Computed values

crystal, case, theory, remark, electric quadrupole interaction constant C_Q(⁶⁷Zn) [MHz]
amorphous InGaZnO4 quenched at 270 K/ps, "Zn atom (bonded to 3 O; to 4 O without the defect; 2.00 Å from the defect) at an O vacancy (charge 0; the missing O was bonded to 2 In, 1 Ga and 1 Zn; nearest metals Ga at 1.6 Å, In at 1.9 Å, Zn at 2.0 Å, In at 2.3 Å and In at 3.6 Å)", LAK on r²SCAN geometries, such values missed their lab check; a learned potential made the glass, 38.2